{"compound": "clean Si(111)-2×2 with adatoms", "system": "band of the rock of GeH3 bonded to Si (2 modes per cell) at the reacting site after the step GeH4(g) → GeH3* + H* (at an adatom and the nearest rest atom (bare Si and bare Si)), 1.5 nm² surface cell", "method": "DFT (PBEsol)", "remark": "the product may have lower forms", "intensity-weighted centroid of the harmonic frequencies [1/cm]": 429}
{"compound": "β-Si3N4(0001) with 6.0 NH2 and 6.0 NH per nm²", "system": "band of the N-H stretch of weakly hydrogen-bonded NH bonded to two Si (2 modes per cell) at the reacting site before the step N-H* + SiH2I2 → N-SiH2I* + HI, 1.5 nm² cell", "method": "rev-vdW-DF2", "remark": "such values missed their lab check in r2SCAN+rVV10", "intensity-weighted centroid of the harmonic frequencies [1/cm]": 3260}
{"compound": "hydroxylated α-cristobalite SiO2(101) (single silanols, 4.9 OH/nm²)", "system": "band of the symmetric N-H stretch of NH2 bonded to Hf and N (one mode per cell) at the reacting site after the step O-HfCl3* + N2H4 → O-HfCl2(NHNH2)* + HCl (earlier: HfCl4 binds at O-H and loses Cl as HCl), 1.6 nm² surface cell", "method": "rev-vdW-DF2", "remark": "such values missed their lab check in r2SCAN+rVV10; the product may have lower forms", "ω_harm [1/cm]": 3321}
{"compound": "hydroxylated monoclinic HfO2(-111), with 2.3 terminal OH and 2.3 bridging OH per nm²", "system": "band of the O-H stretch of OH bonded to Hf (one mode per cell) at the reacting site before the step OH* + EtSH → SEt* + H2O, 1.3 nm² cell", "method": "rev-vdW-DF2", "remark": "such values missed their lab check in r2SCAN+rVV10", "ω_harm [1/cm]": 3684}
{"compound": "OH-terminated α-Al2O3(0001) with 15.3 bridging OH nm⁻²", "system": "gain peak (mostly the antisymmetric Si-H stretch of SiH3 bonded to O) in the infrared difference spectrum (after less before, reacting groups only, field normal to the surface, 20 cm-1 line width) of the step O-H* + SiH3(NSi2H6) → O-SiH3* + disilazane, 1.4 nm² surface cell", "method": "r²SCAN+rVV10", "remark": "such values missed their lab check in r2SCAN+rVV10; the product may have lower forms", "ω_harm [1/cm]": 2165}
{"compound": "wurtzite GaN", "system": "Si_N, charge -1, C3v symmetry, local vibrational mode: the highest of 2, 2-fold degenerate, in a phonon gap", "method": "r2SCAN meta-GGA", "remark": "its lab check passed, but had no case like this", "harmonic vibrational wavenumber [1/cm]": 517, "harmonic frequency from the reduced set of displacements used to compare functionals [1/cm]": 520, "harmonic LVM frequency ω with ³⁰Si instead of ²⁸Si as the defect Si atom [1/cm]": 506}
{"compound": "4H-SiC", "system": "P_C-N_i complex, 4H polytype, charge 0, C1 symmetry, local vibrational mode: the 2nd highest of 2 found about its light atoms", "method": "r2SCAN meta-GGA", "remark": "may lie within the host's longitudinal optical band", "harmonic vibrational wavenumber [1/cm]": 980, "harmonic LVM frequency (defect nitrogen as ¹⁵N instead of ¹⁴N) [1/cm]": 974, "wavenumber ν̃ in the harmonic approximation (C-13 rather than C-12 at a site 1.43 Å away from the defect's N) [1/cm]": 969}
{"compound": "zinc-blende Si0.5Ge0.5", "system": "H_i-O_i complex, an ordered alloy, charge -1, Cs symmetry, local vibrational mode: the 6th highest of 8, mostly of atoms other than the defect's H and O", "method": "r2SCAN meta-GGA", "harmonic vibrational wavenumber [1/cm]": 441, "wavenumber ν̃ in the harmonic approximation (Si-30 replacing one Si-28 atom 1.60 Å away from the defect's H) [1/cm]": 430}